We ran PBEsol on rescaled r2SCAN geometries on a free-standing 1.07 nm thick (001) film of Al3Ti (I4/mmm) (D022 structure, 5 atomic layers, both faces Al-terminated, 300 K, current along [110]) (remark: not checked against measurements) and found that its ballistic conductance per width (Fermi level shifted by -0.2 eV) is 5.35 G₀/nm, its ballistic conductance per width (Fermi level shifted by -0.1 eV) is 5.52 G₀/nm, its ballistic conductance per width (Fermi level shifted by +0.1 eV) is 5.09 G₀/nm and its ballistic conductance per width (Fermi level shifted by +0.2 eV) is 5.01 G₀/nm.
When substitutional aluminum on the tin site in cassiterite (SnO2) (defects of charge -1, no scattering by free electrons or holes, mean over crystal directions) is calculated with HSE06 (partly with r2SCAN force constants) + T-matrix and Boltzmann transport (remark: the same calculation in r2SCAN missed its lab check on dopants that give free carriers; the defect's scattering is probably a little low), the lattice thermal conductivity at 300 K (1e17 defects/cm³) is 47.7 W/(m K), the lattice thermal conductivity at 300 K (1e18 defects/cm³) is 47.6 W/(m K), the lattice thermal conductivity at 300 K (1e19 defects/cm³) is 46.6 W/(m K), the lattice thermal conductivity at 300 K (1e20 defects/cm³) is 39.4 W/(m K) and the lattice thermal conductivity at 300 K (1e21 defects/cm³) is 20.8 W/(m K).
When an O atom (bonded to 3 Al at 1.78 to 1.82 Å; 2.7 Å from the defect's centre; 3.8 Å into the amorphous Al2O3 from the electrode's outer plane) at an O vacancy (3.9 Å into the amorphous Al2O3 from the electrode's outer plane) in a stack of TiN(001)/a-Al2O3/TiN(001) stack with 5.2 extra O atoms per nm² is calculated with PBEsol ΔSCF on r2SCAN geometries (remark: atoms' shifts narrowly missed their lab check; one small model of the interface; the stack has a lower, rebuilt form; the shift's zero is unsure by a few tenths of an eV), the core-level O 1s binding-energy shift (relative to the mean line 3 to 5.5 Å from the metal in the amorphous Al2O3 without the defect) is 0.96 eV, the initial-state part of the O 1s shift (relative to the mean line 3 to 5.5 Å from the metal in the amorphous Al2O3 without the defect) is 0.88 eV and the final-state (screening) part of the O 1s shift (relative to the mean line 3 to 5.5 Å from the metal in the amorphous Al2O3 without the defect) is 0.08 eV.
We ran r2SCAN+rVV10//rev-vdW-DF2 on the reaction CNH* → CN* + H* on Al-terminated θ-CuAl2(001) (remark: the same calculation in rev-vdW-DF2 missed its lab check; the surface itself rearranges) and found that its activation barrier from the adsorbed reactant is 1.03 eV.
When SiSiSi(ads) → Si2(ads) + Si(ads) on the Ir(211) surface is calculated with harmonic transition-state theory on RPBE//rev-vdW-DF2 (remark: the barrier may be too low, as DFT didn't follow the whole path), the log10 of the backward rate constant in s⁻¹ (300 °C, per site at unit coverages) is 12.6.
When the reaction SiH2Cl* → SiHCl* + H* on Rh(211) is calculated with harmonic transition-state theory on optB88-vdW//rev-vdW-DF2 (remark: the same calculation in rev-vdW-DF2 missed its lab check on barriers), the log10 of the backward rate constant in s⁻¹ (300 °C, per site at unit coverages) is 10.0.
When a free pair of neutral rhenium and platinum atoms (collision: head-on, energy: CM frame, electronic state: lowest found) is calculated with scalar-relativistic LDA (remark: not checked against measurements), the distance of closest approach (at 300 eV) is 1.000 Å, the distance of closest approach (at 1000 eV) is 0.771 Å and the distance of closest approach (at 3000 eV) is 0.585 Å.
We ran ωB97X-D3(BJ) on gaseous IrH(PF3)2⁻ (doublet, anion of: hydridobis(trifluorophosphine)iridium) and found that its zero-point energy is 0.733 eV.
We ran PBE0-D3(BJ) on gaseous CoHBr and found that its Co-H distance (centre to ligand) is 1.560 Å, its Co-Br distance (centre to ligand) is 2.280 Å, its intrinsic atomic orbital charge on the central Co is 1.11 e and its Bader charge on the central Co is 1.00 e.
We ran LAK on r2SCAN geometries on an O atom (of a hydroxyl; neighbours Ga at 1.98 Å (which has 5 O), In at 2.14 Å (6 O); H at 0.988 Å; 0.99 Å from the defect) at interstitial H (charge -1; as a hydroxyl; nearest metals Ga at 2.5 Å, In at 2.6 Å, Zn at 2.8 Å, Zn at 2.9 Å and In at 3.1 Å) in InGaZnO4 with an amorphous structure (remark: such values missed their lab check; a learned potential made the glass; it may ionize in a larger cell; metals trap two of the electrons, and in HSE06 such forms are almost never as stable as charge +1) and found that its quadrupole coupling C_Q of ¹⁷O is 5.97 MHz and its field-gradient asymmetry η is 0.80.
We ran r2SCAN meta-GGA on substitutional boron on the germanium site next to substitutional antimony on the silicon site in zincblende SiGe (ordered alloy, lowest-energy configuration for each charge state) (remark: not checked against measurements) and found that its lowest principal value of the elastic dipole (positive if it expands the crystal) (charge 0) is -4.8 eV, its middle principal value of the elastic dipole (positive if it expands the crystal) (charge 0) is -4.8 eV and its highest principal value of the elastic dipole (positive if it expands the crystal) (charge 0) is -3.0 eV.
We ran r2SCAN on r2SCAN+rVV10 geometries on a C atom (in C2F3O2; bonded to 3 F and C) of reacted CF3COOH (split into C2F3O2 (on Al) and H (on O)) on bare α-Al2O3(0001) (coverage 0.73 per nm²) (remark: other products may be lower; less sure, as electrons probably drifted into a level that the hole pulls down) and found that its Bader charge of C (with the core hole, counting its charge) is 0.92 e and its adsorbate's gain of Bader electrons with the core hole (which overstates the charge transfer) is 0.19.
When a Ga atom (bonded to 4 O; 3.59 Å from the defect) at an O vacancy (charge +2; the missing O was bonded to 4 Ga; nearest metals Ga at 2.1 Å, Ga at 2.2 Å, Ga at 2.3 Å, Ga at 2.4 Å and Ga at 3.3 Å) in Ga2O3 with an amorphous structure is calculated with HSE06 on r2SCAN geometries (remark: such values missed their lab check; a learned potential made the glass; the sign means little, as η is near 1), the quadrupole coupling C_Q of ⁷¹Ga is -14.4 MHz.
We ran r2SCAN meta-GGA on a Ga atom (neighbours O at 1.80, 1.81 and 1.87 Å; H at 1.65 Å; nearest metal Zn at 2.64 Å; 1.65 Å from the defect) at an O vacancy holding one H (charge +1; as H on metal; the missing O was bonded to 2 Ga and 2 Zn; nearest metals Ga at 1.9 Å, Zn at 2.1 Å, Zn at 2.5 Å, Ga at 3.0 Å and Zn at 3.1 Å) in amorphous In-Ga-Zn-O (In:Ga:Zn = 1:3:6) (remark: such values missed their lab check; a learned potential made the glass) and found that its quadrupole coupling C_Q of ⁷¹Ga is 15.3 MHz and its field-gradient asymmetry η is 0.43.
We ran r2SCAN+rVV10 on tetrakis(dimethylamido)hafnium adsorbed on a full inhibitor layer of (dimethylamino)trimethylsilane (bound by SiMe3(NMe2) + H* → SiC3H9* + C2H7N; 2.7 per nm²) on amorphous WO3 with 4.1 × 10¹⁴ OH/cm² (model of W native oxide) (slab cell with a surface area of 1.46 nm²) (remark: not checked against measurements; one patch of a glass that a learned potential made) and found that its molecular adsorption energy (negative if bound) is -0.67 eV.
When an In atom (neighbours O at 2.06, 2.08, 2.17, 2.20 and 2.22 Å; nearest metal Zn at 2.91 Å; 3.12 Å from the defect) at interstitial H (charge 0; as H on metal; nearest metals Zn at 1.8 Å, Zn at 1.8 Å, In at 3.0 Å, In at 3.1 Å and Zn at 3.2 Å) in amorphous InZnO_x (In/Zn = 1/2) is calculated with HSE06 on r2SCAN geometries (remark: a learned potential made the glass; the structure isn't a minimum in HSE06; this form is never the stable one in HSE06), the net s spin on the atom (in its PAW sphere) is -0.001 electrons, the net p spin on the atom (in its PAW sphere) is -0.001 electrons and the net d spin on the atom (in its PAW sphere) is 0.000 electrons.